Calculated properties

r²SCAN+rVV10 run on otherwise hydrogen-saturated 2×1 silicon (001) surface, band of the umbrella of SiH3 bonded to Ge (2 modes per cell) at the reacting site after the step Si2H6(g) → SiH3* + SiH3* (at neighbouring atoms of two dimers in one row (bare Ge and bare Ge)), in-plane cell area of 2.4 nm² (remark: the product may have lower forms) finished: intensity-weighted harmonic frequency ΣI_iω_i/ΣI_i = 864 cm-1, harmonic wavenumber with deuterium substituted for hydrogen = 640 cm-1